Simulation summary

We ran B2GP-PLYP-D3(BJ)//ωB97X-D3(BJ) on the gas-phase electron-impact dissociative ionization NiCl(NH2) + e⁻ → Cl⁺ + Ni(NH2) + 2e⁻ (remark: not checked against measurements; spin-contaminated; an electronic state is unsure) and found that its thermochemical threshold at 0 K is 17.54 eV.
When β-nickel diarsenide (r2SCAN cell and atomic positions, with b > a > c) is calculated with LAK, the areal ballistic conductance for transport normal to the (001) plane is 0.411 ×10¹⁵ S/m², the areal ballistic conductance for transport normal to the (100) plane is 0.345 ×10¹⁵ S/m², the areal ballistic conductance for transport normal to the (010) plane is 0.375 ×10¹⁵ S/m², the areal ballistic conductance for transport normal to the (110) plane is 0.366 ×10¹⁵ S/m², the areal ballistic conductance for transport normal to the (101) plane is 0.417 ×10¹⁵ S/m² and the areal ballistic conductance for transport normal to the (011) plane is 0.409 ×10¹⁵ S/m².
When adsorbed Bi atom (Bi_ad) on free-standing monolayer 1T-HfSe2 is calculated with HSE (remark: such sites, shapes and spins missed their lab check), the h_Bi above the outer atomic plane (q = +1) is 2.60 angstrom, the q_Bader(Bi), charge state +1 is 0.56 e, the spin magnetic moment per supercell, charge state 0 is 1 Bohr magnetons, the nearest-neighbor Bi–Se distance in charge state 0 is 2.65 angstrom, the h_Bi above the outer atomic plane (q = 0) is 1.89 angstrom and the q_Bader(Bi), charge state 0 is 0.32 e.
When Pbcn HfO2 (film constrained in plane to the (001) net of the polar phase, biaxially strained by 0%, in its own energetically favored orientation) is calculated with RPA@r2SCAN on r2SCAN+rVV10 geometries (remark: not checked against measurements), the energy relative to the polar orthorhombic Pca2_1 film is 79.6 meV per formula unit.
When the gas-phase ion-pair formation e⁻ + Si(allyl)F3 → Si(allyl)F2⁺ + F⁻ + e⁻ is calculated with ωB97M-V//ωB97X-D3(BJ) (remark: not checked against measurements), the thermochemical threshold at 0 K is 10.75 eV.
We ran r2SCAN+rVV10//rev-vdW-DF2 on Ru(CO)3* → Ru(CO)2* + CO* on Ru(0001) (remark: the same calculation in rev-vdW-DF2 missed its lab check; only an estimate, as no saddle converged) and found that its energy barrier for the surface reaction from the adsorbed initial state is 0.24 eV.
When the wet-etch step in which HF in water breaks the Si-O bond of the SiO2 cluster model Si(OH)3-OSiH3 (1 further explicit water, etchant at 1 mol/L, associative path) is calculated with LC-ωPBE-D3(BJ)/SMD//B3LYP-D4 (remark: this method missed its lab check), the Gibbs free energy of activation ΔG‡ at 25 °C for the greatest climb from the reactants or any previously reached minimum is 78.0 kJ mol⁻¹ and the log10 k (Eyring, per bond, k in s⁻¹, 25 °C, 1 M etchant) is -0.9.
We ran PBEsol ΔSCF on r2SCAN geometries on an O atom (bonded to 4 Hf at 2.18 to 2.25 Å; 4.1 Å into the amorphous HfO2 from the electrode's outer plane) in a stack of HfO2 (amorphous) between the (110) faces of two tungsten electrodes (remark: atoms' shifts narrowly missed their lab check; one small model of the interface; the stack has a lower, rebuilt form; the oxide's binding energies are probably too high) and found that its O 1s binding energy relative to the Fermi level, calibrated to one measured line is 531.06 eV.